hybrid DFT (HSE06) run on alpha-Ge, pair made of S on a lattice site and C on a lattice site, at the experimental lattice parameters, charge state +1, C_3v symmetry finished: mean distance from C to 3 Ge neighbours (for the defect's C, 64-site cell, one k-point) = 1.994 Å, mean distance from S to 3 Ge neighbours (for the defect's S, 64-site cell, one k-point) = 2.403 Å